First-principles data

- isolated neutral Br–Nb diatomic system, lowest-energy electronic solution found: scalar-relativistic r2SCAN energy of the highest occupied orbital at an internuclear distance of 0.7 Å -3.66 eV, energy of the highest occupied orbital at an internuclear distance of 0.8 Å -3.61 eV, energy of the highest occupied orbital at an internuclear distance of 0.9 Å -3.61 eV, energy of the highest occupied orbital at an internuclear distance of 1 Å -3.62 eV, energy of the highest occupied orbital at an internuclear distance of 1.1 Å -3.55 eV, energy of the highest occupied orbital at an internuclear distance of 1.2 Å -3.85 eV
- gaseous RhH(CO)3, name: tricarbonylhydridorhodium: ωB97M-V//ωB97X-D3(BJ) spin degeneracy of the electronic ground state 1